{"formula": "bare Mo(110) versus amorphous Si2N2O with 1.7 NH2, 3.4 OH and 3.4 NH per nm²", "case": "initial uptake of MoO2Cl2 after the inhibitor (dimethylamino)trimethylsilane (100 Pa; a layer with a one-molecule gap in each cell wherever it stays), precursor supplied at 10 Pa", "xc": "transition-state theory on optB88-vdW//r2SCAN+rVV10 (no better than guessing on published processes)", "remark": "r2SCAN+rVV10 missed its lab check on sticking probabilities; first steps on ideal surfaces, not a film's selectivity; one patch of a glass that a learned potential made; the slab has a lower form; this approach missed its lab check on selectivity; uptake on Mo(110) may be too high", "base-10 logarithm of the uptake rate on Mo(110) relative to Si₂N₂O at 250 °C": 0.1, "base-10 logarithm of the uptake rate on Mo(110) relative to Si₂N₂O at 400 °C": 0.9, "base-10 logarithm of the uptake rate on Mo(110) relative to Si₂N₂O at 550 °C": 1.7}